Computed values

At the r2SCAN+rVV10 level, a free-standing (100) slab of antipolar orthorhombic (Pbca) Hf$_{0.5}$Zr$_{0.5}$O$_{2}$ with 6 cation layers (1 HCl adsorbed on each side of the slab per 27 Å² cell, Hf and Zr on alternating planes, indexed to a 10.0 × 5.2 × 5.1 Å bulk cell) (remark: not checked against measurements) shows an E$_{surf}$ (mean of both faces, relative to the crystal and free HCl at 0 K) of 0.90 J m⁻², a total energy referenced to the bulk monoclinic (P21/c) crystal and isolated HCl molecules at T = 0 K of 268.4 meV per cation and an energy of the parent bulk crystal relative to the bulk monoclinic (P21/c) phase of 21.6 meV per cation.